Computed values

## gaseous P(NMe2), name: (dimethylamido)phosphorus
binary-encounter-Bethe (BEB) theory on G0W0 levels//ωB97X-D3(BJ) results
remark: not checked against measurements
electron-impact ionization rate coefficient (Maxwellian electrons, kT = 2 eV): 1.1e-15 m³/s
electron-impact ionization rate coefficient (Maxwellian electrons, kT = 3 eV): 5.5e-15 m³/s
electron-impact ionization rate coefficient (Maxwellian electrons, kT = 5 eV): 2.5e-14 m³/s
electron-impact ionization rate coefficient (Maxwellian electrons, kT = 10 eV): 1e-13 m³/s

## gaseous GaMe2(CH2Ph), name: (benzyl)dimethylgallium
binary-encounter-Bethe (BEB) theory on G0W0 levels//ωB97X-D3(BJ) results
remark: not checked against measurements
electron-impact ionization rate coefficient (Maxwellian electrons, kT = 2 eV): 9.9e-16 m³/s
electron-impact ionization rate coefficient (Maxwellian electrons, kT = 3 eV): 6.9e-15 m³/s
electron-impact ionization rate coefficient (Maxwellian electrons, kT = 5 eV): 4e-14 m³/s
electron-impact ionization rate coefficient (Maxwellian electrons, kT = 10 eV): 2e-13 m³/s

## gaseous SnH3(SiH3), name: trihydrido(silyl)tin
binary-encounter-Bethe (BEB) theory on G0W0 levels//ωB97X-D3(BJ) results
remark: not checked against measurements
electron-impact ionization rate coefficient (Maxwellian electrons, kT = 2 eV): 3.1e-16 m³/s
electron-impact ionization rate coefficient (Maxwellian electrons, kT = 3 eV): 2.7e-15 m³/s
electron-impact ionization rate coefficient (Maxwellian electrons, kT = 5 eV): 1.8e-14 m³/s
electron-impact ionization rate coefficient (Maxwellian electrons, kT = 10 eV): 8.5e-14 m³/s

## gaseous AuMe(CNMe), name: methyl(methyl isocyanide)gold
binary-encounter-Bethe (BEB) theory on G0W0 levels//ωB97X-D3(BJ) results
remark: not checked against measurements
electron-impact ionization rate coefficient (Maxwellian electrons, kT = 2 eV): 7.3e-16 m³/s
electron-impact ionization rate coefficient (Maxwellian electrons, kT = 3 eV): 5e-15 m³/s
electron-impact ionization rate coefficient (Maxwellian electrons, kT = 5 eV): 2.9e-14 m³/s
electron-impact ionization rate coefficient (Maxwellian electrons, kT = 10 eV): 1.3e-13 m³/s

## gaseous HfH(NMe2)3, name: tris(dimethylamido)hydridohafnium
binary-encounter-Bethe (BEB) theory on G0W0 levels//ωB97X-D3(BJ) results
remark: not checked against measurements
electron-impact ionization rate coefficient (Maxwellian electrons, kT = 2 eV): 1.3e-15 m³/s
electron-impact ionization rate coefficient (Maxwellian electrons, kT = 3 eV): 8.7e-15 m³/s
electron-impact ionization rate coefficient (Maxwellian electrons, kT = 5 eV): 4.9e-14 m³/s
electron-impact ionization rate coefficient (Maxwellian electrons, kT = 10 eV): 2.3e-13 m³/s

## gaseous ScH, name: scandium monohydride
binary-encounter-Bethe (BEB) theory on Hartree-Fock orbitals with an ωB97M-V threshold results
remark: not checked against measurements; its ionization threshold is unsure; a ground state's spin is unsure; spin-contaminated
electron-impact ionization rate coefficient (Maxwellian electrons, kT = 2 eV): 2e-15 m³/s

## gaseous AlH(iPr), name: hydrido(isopropyl)aluminium
binary-encounter-Bethe (BEB) theory on G0W0 levels//ωB97X-D3(BJ) results
remark: not checked against measurements
electron-impact ionization rate coefficient (Maxwellian electrons, kT = 2 eV): 7.5e-16 m³/s
electron-impact ionization rate coefficient (Maxwellian electrons, kT = 3 eV): 4.5e-15 m³/s
electron-impact ionization rate coefficient (Maxwellian electrons, kT = 5 eV): 2.4e-14 m³/s
electron-impact ionization rate coefficient (Maxwellian electrons, kT = 10 eV): 1.1e-13 m³/s

## gaseous Ag(O2CH), name: (formato)silver
binary-encounter-Bethe (BEB) theory on G0W0 levels//ωB97X-D3(BJ) results
remark: not checked against measurements
electron-impact ionization rate coefficient (Maxwellian electrons, kT = 2 eV): 2.4e-16 m³/s
electron-impact ionization rate coefficient (Maxwellian electrons, kT = 3 eV): 2.1e-15 m³/s
electron-impact ionization rate coefficient (Maxwellian electrons, kT = 5 eV): 1.4e-14 m³/s
electron-impact ionization rate coefficient (Maxwellian electrons, kT = 10 eV): 7.3e-14 m³/s

## gaseous CaI, name: calcium monoiodide
binary-encounter-Bethe (BEB) theory on G0W0 levels//ωB97X-D3(BJ) results
remark: not checked against measurements
electron-impact ionization rate coefficient (Maxwellian electrons, kT = 2 eV): 2.7e-15 m³/s
electron-impact ionization rate coefficient (Maxwellian electrons, kT = 3 eV): 1.2e-14 m³/s
electron-impact ionization rate coefficient (Maxwellian electrons, kT = 5 eV): 4.3e-14 m³/s
electron-impact ionization rate coefficient (Maxwellian electrons, kT = 10 eV): 1.4e-13 m³/s

## gaseous TaOI2, name: diiodooxotantalum
binary-encounter-Bethe (BEB) theory on G0W0 levels//ωB97X-D3(BJ) results
remark: not checked against measurements
electron-impact ionization rate coefficient (Maxwellian electrons, kT = 2 eV): 7e-16 m³/s
electron-impact ionization rate coefficient (Maxwellian electrons, kT = 3 eV): 5.4e-15 m³/s
electron-impact ionization rate coefficient (Maxwellian electrons, kT = 5 eV): 3.1e-14 m³/s
electron-impact ionization rate coefficient (Maxwellian electrons, kT = 10 eV): 1.4e-13 m³/s

## gaseous Mo(CO)5(thf), name: pentacarbonyl(tetrahydrofuran)molybdenum
binary-encounter-Bethe (BEB) theory on Hartree-Fock orbitals with an ωB97M-V threshold results
remark: not checked against measurements
electron-impact ionization rate coefficient (Maxwellian electrons, kT = 2 eV): 1.3e-15 m³/s
electron-impact ionization rate coefficient (Maxwellian electrons, kT = 3 eV): 7e-15 m³/s
electron-impact ionization rate coefficient (Maxwellian electrons, kT = 5 eV): 3.6e-14 m³/s
electron-impact ionization rate coefficient (Maxwellian electrons, kT = 10 eV): 1.8e-13 m³/s

## gaseous AlCl2(OH2), name: aquadichloroaluminium
binary-encounter-Bethe (BEB) theory on G0W0 levels//ωB97X-D3(BJ) results
remark: not checked against measurements
electron-impact ionization rate coefficient (Maxwellian electrons, kT = 2 eV): 5.3e-16 m³/s
electron-impact ionization rate coefficient (Maxwellian electrons, kT = 3 eV): 3.6e-15 m³/s
electron-impact ionization rate coefficient (Maxwellian electrons, kT = 5 eV): 2.1e-14 m³/s
electron-impact ionization rate coefficient (Maxwellian electrons, kT = 10 eV): 9.8e-14 m³/s

## gaseous AlCl(NH2)2, name: diamidochloroaluminium
binary-encounter-Bethe (BEB) theory on G0W0 levels//ωB97X-D3(BJ) results
remark: not checked against measurements
electron-impact ionization rate coefficient (Maxwellian electrons, kT = 2 eV): 2.8e-16 m³/s
electron-impact ionization rate coefficient (Maxwellian electrons, kT = 3 eV): 2.4e-15 m³/s
electron-impact ionization rate coefficient (Maxwellian electrons, kT = 5 eV): 1.6e-14 m³/s
electron-impact ionization rate coefficient (Maxwellian electrons, kT = 10 eV): 8.4e-14 m³/s

## gaseous B(SH)3, name: tris(sulfanyl)borane
binary-encounter-Bethe (BEB) theory on G0W0 levels//ωB97X-D3(BJ) results
remark: not checked against measurements
electron-impact ionization rate coefficient (Maxwellian electrons, kT = 2 eV): 4.6e-16 m³/s
electron-impact ionization rate coefficient (Maxwellian electrons, kT = 3 eV): 3.7e-15 m³/s
electron-impact ionization rate coefficient (Maxwellian electrons, kT = 5 eV): 2.3e-14 m³/s
electron-impact ionization rate coefficient (Maxwellian electrons, kT = 10 eV): 1.1e-13 m³/s

## gaseous SiH2(NH2)2, name: diaminosilane
binary-encounter-Bethe (BEB) theory on G0W0 levels//ωB97X-D3(BJ) results
remark: not checked against measurements
electron-impact ionization rate coefficient (Maxwellian electrons, kT = 2 eV): 2.5e-16 m³/s
electron-impact ionization rate coefficient (Maxwellian electrons, kT = 3 eV): 2e-15 m³/s
electron-impact ionization rate coefficient (Maxwellian electrons, kT = 5 eV): 1.3e-14 m³/s
electron-impact ionization rate coefficient (Maxwellian electrons, kT = 10 eV): 6.8e-14 m³/s

## gaseous PMe2(NiPr2), name: (diisopropylamino)dimethylphosphine
binary-encounter-Bethe (BEB) theory on Hartree-Fock orbitals with an ωB97M-V threshold results
remark: not checked against measurements
electron-impact ionization rate coefficient (Maxwellian electrons, kT = 2 eV): 9e-16 m³/s
electron-impact ionization rate coefficient (Maxwellian electrons, kT = 3 eV): 6e-15 m³/s
electron-impact ionization rate coefficient (Maxwellian electrons, kT = 5 eV): 3.6e-14 m³/s
electron-impact ionization rate coefficient (Maxwellian electrons, kT = 10 eV): 1.9e-13 m³/s

## gaseous FeF2(CO)4, name: tetracarbonyldifluoroiron
binary-encounter-Bethe (BEB) theory on G0W0 levels//ωB97X-D3(BJ) results
remark: not checked against measurements; a ground state's spin is unsure
electron-impact ionization rate coefficient (Maxwellian electrons, kT = 2 eV): 2e-16 m³/s
electron-impact ionization rate coefficient (Maxwellian electrons, kT = 3 eV): 1.9e-15 m³/s
electron-impact ionization rate coefficient (Maxwellian electrons, kT = 5 eV): 1.5e-14 m³/s
electron-impact ionization rate coefficient (Maxwellian electrons, kT = 10 eV): 9.1e-14 m³/s

## gaseous CrOCl2, name: dichlorooxochromium
binary-encounter-Bethe (BEB) theory on Hartree-Fock orbitals with an ωB97M-V threshold results
remark: not checked against measurements; its ionization threshold is unsure
electron-impact ionization rate coefficient (Maxwellian electrons, kT = 2 eV): 1.3e-16 m³/s

## gaseous RhCp(thf), name: (cyclopentadienyl)(tetrahydrofuran)rhodium
binary-encounter-Bethe (BEB) theory on G0W0 levels//ωB97X-D3(BJ) results
remark: not checked against measurements
electron-impact ionization rate coefficient (Maxwellian electrons, kT = 2 eV): 3.2e-15 m³/s
electron-impact ionization rate coefficient (Maxwellian electrons, kT = 3 eV): 1.5e-14 m³/s
electron-impact ionization rate coefficient (Maxwellian electrons, kT = 5 eV): 6.8e-14 m³/s
electron-impact ionization rate coefficient (Maxwellian electrons, kT = 10 eV): 2.8e-13 m³/s

## gaseous SOF, name: fluorooxosulfur
binary-encounter-Bethe (BEB) theory on G0W0 levels//ωB97X-D3(BJ) results
remark: not checked against measurements
electron-impact ionization rate coefficient (Maxwellian electrons, kT = 2 eV): 6.1e-17 m³/s
electron-impact ionization rate coefficient (Maxwellian electrons, kT = 3 eV): 5.8e-16 m³/s
electron-impact ionization rate coefficient (Maxwellian electrons, kT = 5 eV): 4.6e-15 m³/s
electron-impact ionization rate coefficient (Maxwellian electrons, kT = 10 eV): 2.9e-14 m³/s

## gaseous SiH2(C2H4), name: (ethylene)dihydridosilicon
binary-encounter-Bethe (BEB) theory on G0W0 levels//ωB97X-D3(BJ) results
remark: not checked against measurements
electron-impact ionization rate coefficient (Maxwellian electrons, kT = 2 eV): 3.2e-16 m³/s
electron-impact ionization rate coefficient (Maxwellian electrons, kT = 3 eV): 2.5e-15 m³/s
electron-impact ionization rate coefficient (Maxwellian electrons, kT = 5 eV): 1.5e-14 m³/s
electron-impact ionization rate coefficient (Maxwellian electrons, kT = 10 eV): 7.6e-14 m³/s

## gaseous SeCl(SH), name: chloro(sulfanyl)selenium
binary-encounter-Bethe (BEB) theory on G0W0 levels//ωB97X-D3(BJ) results
remark: not checked against measurements
electron-impact ionization rate coefficient (Maxwellian electrons, kT = 2 eV): 4.4e-16 m³/s
electron-impact ionization rate coefficient (Maxwellian electrons, kT = 3 eV): 3.4e-15 m³/s
electron-impact ionization rate coefficient (Maxwellian electrons, kT = 5 eV): 2e-14 m³/s
electron-impact ionization rate coefficient (Maxwellian electrons, kT = 10 eV): 9.6e-14 m³/s

## gaseous BCl2(OMe), name: dichloro(methoxy)borane
binary-encounter-Bethe (BEB) theory on G0W0 levels//ωB97X-D3(BJ) results
remark: not checked against measurements
electron-impact ionization rate coefficient (Maxwellian electrons, kT = 2 eV): 1.6e-16 m³/s
electron-impact ionization rate coefficient (Maxwellian electrons, kT = 3 eV): 1.7e-15 m³/s
electron-impact ionization rate coefficient (Maxwellian electrons, kT = 5 eV): 1.4e-14 m³/s
electron-impact ionization rate coefficient (Maxwellian electrons, kT = 10 eV): 8e-14 m³/s

## gaseous Ni(O)H, name: hydridooxonickel
binary-encounter-Bethe (BEB) theory on G0W0 levels//ωB97X-D3(BJ) results
remark: not checked against measurements; a ground state's spin is unsure
electron-impact ionization rate coefficient (Maxwellian electrons, kT = 2 eV): 9e-17 m³/s
electron-impact ionization rate coefficient (Maxwellian electrons, kT = 3 eV): 8.5e-16 m³/s
electron-impact ionization rate coefficient (Maxwellian electrons, kT = 5 eV): 6e-15 m³/s
electron-impact ionization rate coefficient (Maxwellian electrons, kT = 10 eV): 3.3e-14 m³/s